First-principles data

vdW-DF2 gives Zn3GeO4 (R3m) (+0.5% biaxial strain in the (0001) plane) a mean atomic volume of 13.7 Å³ per atom.

DFT (PBEsol) gives AlGa₂O₆Sc (P1) a mean atomic volume of 10.8 Å³ per atom.